Computed values

* the reaction Ru(EtCp)(dmpd)* → Ru(EtCp)* + dmpd* on Ru(0001) precovered with 7.5 NH per nm², 1.59 nm² cell, dmpd: 2,4-dimethylpentadienyl: harmonic transition-state theory on rev-vdW-DF2 (remark: this method missed its lab check on clean surfaces' barriers; the layer has a lower arrangement that the search missed; DFT didn't follow the whole path; may be too fast, as any rise to the separated fragments isn't counted) log₁₀ of the forward rate constant kf (s⁻¹) at 200 °C -7.1, log₁₀ of the forward rate constant kf (s⁻¹) at 300 °C -3.7, log₁₀ of the forward rate constant kf (s⁻¹) at 400 °C -1.3, common logarithm of the reaction probability per surface collision from the gas phase at 300 °C, layer blocking not included -14.5
* CH3OH* → CH3* + OH* on Al/Ru-terminated RuAl(110): harmonic transition-state theory on r2SCAN+rVV10//rev-vdW-DF2 (remark: the same calculation in rev-vdW-DF2 missed its lab check on barriers; the path may rise further; only an estimate, as no saddle converged; the slab's lower magnetic state isn't used) log₁₀ of the forward rate constant kf (s⁻¹) at 200 °C 4.9, log₁₀ of the forward rate constant kf (s⁻¹) at 300 °C 6.0, log₁₀ of the forward rate constant kf (s⁻¹) at 400 °C 6.8, log10 kb (s⁻¹ per site, unit coverages) at 300 °C -4.6, common logarithm of the reaction probability per molecule striking the surface from the gas at 300 °C -3.3
* reaction NiCp(NO)* → Ni(NO)* + (Cp)* on Si-terminated NiSi2(111) precovered with 5.2 I per nm², slab cell with a surface area of 1.15 nm²: harmonic transition-state theory on rev-vdW-DF2 (remark: this method missed its lab check on clean surfaces' barriers; an adsorbed state may be short-lived; may be too fast, as any rise to the separated fragments isn't counted) log₁₀ of the forward rate constant kf (s⁻¹) at 200 °C 4.9, log₁₀ of the forward rate constant kf (s⁻¹) at 300 °C 6.4, log₁₀ of the forward rate constant kf (s⁻¹) at 400 °C 7.4
* fluorine loss from adsorbed SiFI2 (SiFI2* → SiI2* + F*) on the Ni/Si-terminated NiSi(010) slab with bulk axes b < a < c: harmonic transition-state theory on rev-vdW-DF2 (remark: this method missed its lab check on barriers; further bonds break past the saddle) log₁₀ of the forward rate constant kf (s⁻¹) at 200 °C 7.2, log₁₀ of the forward rate constant kf (s⁻¹) at 300 °C 8.1, log₁₀ of the forward rate constant kf (s⁻¹) at 400 °C 8.7, log10 kb (s⁻¹ per site, unit coverages) at 300 °C 2.2
* surface reaction Hf(NH3)F(ads) → Hf(NH2)(HF)(ads) on HfN(100) with Hf/N termination: harmonic transition-state theory on rev-vdW-DF2 (remark: this method missed its lab check on barriers; probably too high; no saddle, and the path may rise further; a reactant or product has no intact minimum) log₁₀ of the forward rate constant kf (s⁻¹) at 200 °C -9.8, log₁₀ of the forward rate constant kf (s⁻¹) at 300 °C -5.4, log₁₀ of the forward rate constant kf (s⁻¹) at 400 °C -2.4
* reaction Si2H6* → 2 SiH3* on Si-terminated IrSi(011) (axes b < a < c) precovered with 2.5 CH2CHCH2 per nm², slab cell with a surface area of 1.57 nm²: harmonic transition-state theory on r2SCAN+rVV10//rev-vdW-DF2 (remark: the same calculation in rev-vdW-DF2 missed its lab check on clean surfaces' barriers; it may split as it lands; the path may rise further; only an estimate, as no saddle converged) log₁₀ of the forward rate constant kf (s⁻¹) at 200 °C 9.4, log₁₀ of the forward rate constant kf (s⁻¹) at 300 °C 9.6, log₁₀ of the forward rate constant kf (s⁻¹) at 400 °C 9.8
* reaction AlH3(N(CH3)3)* → AlH2(N(CH3)3)* + H* on Al-terminated Al3Ta(110) precovered with 3.6 N(CH3)2 per nm², slab cell with a surface area of 1.4 nm²: harmonic transition-state theory on r2SCAN+rVV10//rev-vdW-DF2 (remark: the same calculation in rev-vdW-DF2 missed its lab check on clean surfaces' barriers; an adsorbed state may be short-lived; the layer rearranges into a higher form than its reference, and a lower one may exist; only an estimate, as no saddle converged; may be too fast, as any rise to the separated fragments isn't counted) log₁₀ of the forward rate constant kf (s⁻¹) at 200 °C 12.7, log₁₀ of the forward rate constant kf (s⁻¹) at 300 °C 12.2, log₁₀ of the forward rate constant kf (s⁻¹) at 400 °C 11.8
* H2O* + O* -> 2 OH* on Mo(110), O precoverage 8.0 per nm², slab cell with a surface area of 1.12 nm²: harmonic transition-state theory on optB88-vdW//rev-vdW-DF2 (remark: the same calculation in rev-vdW-DF2 missed its lab check on clean surfaces' barriers; the layer rearranges into a higher form than its reference, and a lower one may exist) log10 of the forward reaction rate per site in s⁻¹ at unit coverages and 200 °C 8.2, log10 of the forward reaction rate per site in s⁻¹ at unit coverages and 300 °C 9.0, log10 of the forward reaction rate per site in s⁻¹ at unit coverages and 400 °C 9.5, log10 kb (s⁻¹ per site, unit coverages) at 300 °C 6.8
* breakdown of HCOOH already adsorbed on iridium (100) into HCO* and OH*: harmonic transition-state theory on RPBE//rev-vdW-DF2 log₁₀ of the forward rate constant kf (s⁻¹) at 200 °C 6.7, log₁₀ of the forward rate constant kf (s⁻¹) at 300 °C 7.6, log₁₀ of the forward rate constant kf (s⁻¹) at 400 °C 8.2, log10 kb (s⁻¹ per site, unit coverages) at 300 °C 6.0, common logarithm of the reaction probability per molecule striking the surface from the gas at 300 °C -7.4
* reaction Al(CH2CHCH2)(N(CH3)2)* → Al(N(CH3)2)* + CH2CHCH2* on Al-terminated Ni2Al3(10-11): harmonic transition-state theory on rev-vdW-DF2 (remark: this method missed its lab check on barriers; the barrier may be too low, as DFT didn't follow the whole path) log₁₀ of the forward rate constant kf (s⁻¹) at 200 °C 2.5, log₁₀ of the forward rate constant kf (s⁻¹) at 300 °C 4.4, log₁₀ of the forward rate constant kf (s⁻¹) at 400 °C 5.8, log10 kb (s⁻¹ per site, unit coverages) at 300 °C 5.1
* CH2C(CH2)NH2_ads → CH2C(CH2)NH_ads + H_ads on aluminum-terminated NiAl(100): harmonic transition-state theory on RPBE//rev-vdW-DF2 log₁₀ of the forward rate constant kf (s⁻¹) at 200 °C 3.2, log₁₀ of the forward rate constant kf (s⁻¹) at 300 °C 4.8, log₁₀ of the forward rate constant kf (s⁻¹) at 400 °C 6.0, log10 kb (s⁻¹ per site, unit coverages) at 300 °C -3.1
* reaction Al(N(CH3)2)(Cp)* → Al(N(CH3)2)* + (Cp)* on Al/Cu-terminated η2-CuAl(001) (axes b < c < a): harmonic transition-state theory on rev-vdW-DF2 (remark: this method missed its lab check on barriers) log₁₀ of the forward rate constant kf (s⁻¹) at 200 °C 7.2, log₁₀ of the forward rate constant kf (s⁻¹) at 300 °C 8.0, log₁₀ of the forward rate constant kf (s⁻¹) at 400 °C 8.7, log10 kb (s⁻¹ per site, unit coverages) at 300 °C 6.7
* dissociation of CHOH* into COH* and H* on the Si-terminated HfSi(210) surface (lattice parameters b < c < a): harmonic transition-state theory on rev-vdW-DF2 (remark: this method missed its lab check on barriers) log₁₀ of the forward rate constant kf (s⁻¹) at 200 °C 2.4, log₁₀ of the forward rate constant kf (s⁻¹) at 300 °C 4.3, log₁₀ of the forward rate constant kf (s⁻¹) at 400 °C 5.6, log10 kb (s⁻¹ per site, unit coverages) at 300 °C 7.3
* reaction Co(Me-amd)2* → Co(Me-amd)* + Me-amd* on Si-terminated CoSi2(111) precovered with 5.4 CH3 per nm², 1.49 nm² cell, Me-amd: N,N'-dimethylacetamidinate: harmonic transition-state theory on RPBE//rev-vdW-DF2 (remark: the surface itself rearranges; an adsorbed state may be short-lived; the barrier may be far too high, as the path may not begin at the reactant's lowest pose; the barrier may be far too high, as the top wasn't joined to the reactant; no saddle, as the path falls straight to the products; may be too fast, as any rise to the separated fragments isn't counted; the reactant is unbound in this method, so this means little) log₁₀ of the forward rate constant kf (s⁻¹) at 200 °C 11.8, log₁₀ of the forward rate constant kf (s⁻¹) at 300 °C 12.0, log₁₀ of the forward rate constant kf (s⁻¹) at 400 °C 12.2
* AlH3F* → AlH3* + F* over the clean Al-terminated D023-ZrAl3(110) surface: harmonic transition-state theory on r2SCAN+rVV10//rev-vdW-DF2 (remark: the same calculation in rev-vdW-DF2 missed its lab check on barriers) log₁₀ of the forward rate constant kf (s⁻¹) at 200 °C 10.8, log₁₀ of the forward rate constant kf (s⁻¹) at 300 °C 11.2, log₁₀ of the forward rate constant kf (s⁻¹) at 400 °C 11.5, log10 kb (s⁻¹ per site, unit coverages) at 300 °C 8.7
* MoOCl* dissociation to MoO* and Cl* on Mo/Si-terminated t-MoSi2(110): harmonic transition-state theory on rev-vdW-DF2 (remark: this method missed its lab check on barriers) log₁₀ of the forward rate constant kf (s⁻¹) at 200 °C -6.9, log₁₀ of the forward rate constant kf (s⁻¹) at 300 °C -3.4, log₁₀ of the forward rate constant kf (s⁻¹) at 400 °C -1.0, log10 kb (s⁻¹ per site, unit coverages) at 300 °C 7.2
* the reaction Al(CH3CH(CH2)CH3)2(acac)* → Al(CH3CH(CH2)CH3)(acac)* + CH3CH(CH2)CH3* on Al/Cu-terminated θ-CuAl2(101), acac: acetylacetonate: harmonic transition-state theory on rev-vdW-DF2 (remark: this method missed its lab check on barriers) log₁₀ of the forward rate constant kf (s⁻¹) at 200 °C 8.2, log₁₀ of the forward rate constant kf (s⁻¹) at 300 °C 9.0, log₁₀ of the forward rate constant kf (s⁻¹) at 400 °C 9.6, log10 kb (s⁻¹ per site, unit coverages) at 300 °C 1.8, common logarithm of the reaction probability per molecule striking the surface from the gas at 300 °C -1.2
* reaction Ti(CH3)2Cp2* → Ti(CH3)2(Cp)* + (Cp)* on Si/Ti-terminated C54-TiSi2(131) (axes a < b < c): harmonic transition-state theory on RPBE//rev-vdW-DF2 (remark: only an estimate, as no saddle converged) log₁₀ of the forward rate constant kf (s⁻¹) at 200 °C 3.2, log₁₀ of the forward rate constant kf (s⁻¹) at 300 °C 5.3, log₁₀ of the forward rate constant kf (s⁻¹) at 400 °C 6.8, log10 kb (s⁻¹ per site, unit coverages) at 300 °C -7.5, common logarithm of the reaction probability per molecule striking the surface from the gas at 300 °C -9.1
* the reaction SiH4* + I* → SiH3* + HI* on Si-terminated TaSi2(10-12) precovered with 6.5 I per nm², 1.53 nm² cell: harmonic transition-state theory on RPBE//rev-vdW-DF2 (remark: the surface itself rearranges; an adsorbed state may be short-lived; the barrier may be far too high, as the path may not begin at the reactant's lowest pose; the search may have missed a lower arrangement of the layer) log10 of the forward reaction rate per site in s⁻¹ at unit coverages and 200 °C -7.9, log10 of the forward reaction rate per site in s⁻¹ at unit coverages and 300 °C -4.7, log10 of the forward reaction rate per site in s⁻¹ at unit coverages and 400 °C -2.5
* Si3H8(ads) → SiH3SiH2SiH2(ads) + H(ads) on Si-terminated PtSi(011), axes b < a < c, at an F precoverage of 5.1 nm⁻², slab cell with a surface area of 1.58 nm²: harmonic transition-state theory on RPBE//rev-vdW-DF2 (remark: it may split as it lands; the reactant is unbound in this method, so this means little) log₁₀ of the forward rate constant kf (s⁻¹) at 200 °C 4.7, log₁₀ of the forward rate constant kf (s⁻¹) at 300 °C 6.0, log₁₀ of the forward rate constant kf (s⁻¹) at 400 °C 6.8
* elementary step CH3CH(CH3)OH* → CH3C(CH3)OH* + H* on CH2CHCH2-covered Rh(111) with 3.0 preadsorbed CH2CHCH2 per nm², slab cell with a surface area of 1.01 nm²: harmonic transition-state theory on optB88-vdW//rev-vdW-DF2 (remark: the same calculation in rev-vdW-DF2 missed its lab check on clean surfaces' barriers; may be too fast, as any rise to the separated fragments isn't counted) log₁₀ of the forward rate constant kf (s⁻¹) at 200 °C 0.4, log₁₀ of the forward rate constant kf (s⁻¹) at 300 °C 2.4, log₁₀ of the forward rate constant kf (s⁻¹) at 400 °C 3.8, common logarithm of the reaction probability per surface collision from the gas phase at 300 °C, layer blocking not included -7.1
* decomposition of Al(CH3)2Cl* to Al(CH3)Cl* + CH3* on Br-covered Al/Sc-terminated Al3Sc(111) at 7.7 Br/nm², slab cell with a surface area of 1.16 nm²: harmonic transition-state theory on optB88-vdW//rev-vdW-DF2 (remark: the same calculation in rev-vdW-DF2 missed its lab check on clean surfaces' barriers; may be too fast, as any rise to the separated fragments isn't counted) log₁₀ of the forward rate constant kf (s⁻¹) at 200 °C -10.7, log₁₀ of the forward rate constant kf (s⁻¹) at 300 °C -7.1, log₁₀ of the forward rate constant kf (s⁻¹) at 400 °C -4.5, common logarithm of the reaction probability per surface collision from the gas phase at 300 °C, layer blocking not included -18.7
* reaction SiHF* → SiH* + F* on Si-terminated ZrSi2(021) (axes c < a < b): harmonic transition-state theory on r2SCAN+rVV10//rev-vdW-DF2 (remark: the same calculation in rev-vdW-DF2 missed its lab check on barriers; the barrier may be too low, as DFT didn't follow the whole path) log₁₀ of the forward rate constant kf (s⁻¹) at 200 °C 5.6, log₁₀ of the forward rate constant kf (s⁻¹) at 300 °C 6.8, log₁₀ of the forward rate constant kf (s⁻¹) at 400 °C 7.6, log10 kb (s⁻¹ per site, unit coverages) at 300 °C 2.9
* Si3H8* → SiH3SiHSiH3* + H* step on RhSi(011) with Si termination, MnP prototype, axes b < a < c, and 8.8 Cl per nm² preadsorbed, slab cell with a surface area of 1.58 nm²: harmonic transition-state theory on optB88-vdW//rev-vdW-DF2 (remark: the same calculation in rev-vdW-DF2 missed its lab check on clean surfaces' barriers; the barrier may be far too high, as the path may not begin at the reactant's lowest pose; the layer rearranges into a higher form than its reference, and a lower one may exist; the barrier may be too low, as DFT didn't follow the whole path) log₁₀ of the forward rate constant kf (s⁻¹) at 200 °C 6.5, log₁₀ of the forward rate constant kf (s⁻¹) at 300 °C 7.5, log₁₀ of the forward rate constant kf (s⁻¹) at 400 °C 8.2, common logarithm of the reaction probability per surface collision from the gas phase at 300 °C, layer blocking not included -6.6
* reaction NiH(tmeda)Cl* → Ni(tmeda)Cl* + H* on Ni(111), tmeda: tetramethylethylenediamine: harmonic transition-state theory on optB88-vdW//rev-vdW-DF2 (remark: the same calculation in rev-vdW-DF2 missed its lab check on barriers) log₁₀ of the forward rate constant kf (s⁻¹) at 200 °C 10.5, log₁₀ of the forward rate constant kf (s⁻¹) at 300 °C 11.0, log₁₀ of the forward rate constant kf (s⁻¹) at 400 °C 11.3, log10 kb (s⁻¹ per site, unit coverages) at 300 °C 11.1